Calculated properties

Heusler Fe2MnSi
functional: r2SCAN meta-GGA
energy of formation: -0.18 eV per atom

Heusler AlMn2V
functional: r2SCAN meta-GGA
energy of formation: -0.36 eV per atom

tantalum trichloride (TaCl3) in C2/m, no. 12, r2SCAN+rVV10 optimized structure
functional: RPA
energy of formation: -1.35 eV per atom
experimental value: TaCl3 (phase not stated): formation enthalpy = -553.12 kJ/mol (298 K)

Ge2Hf3 in P4/mbm, no. 127
functional: HSE06 hybrid DFT
energy of formation: -0.78 eV per atom